Simulation summary

formula  case  functional  remark  Cl-C ICOHP (avg.), added Cl attached to 1 C [eV]  mean ICOBI per Cl–C bond, added Cl with 1 C neighbours
diamond(100) slab with Cl surface coverage of 19.8 atoms per square nanometre, built from the bare (2×1) surface with symmetric dimers  1.01 nm² cell  r2SCAN+rVV10  a rebuilt layer, which a real surface needn't reach; from a provisional projection; r2SCAN+rVV10's magnetism here may be an artefact  -8.60  0.98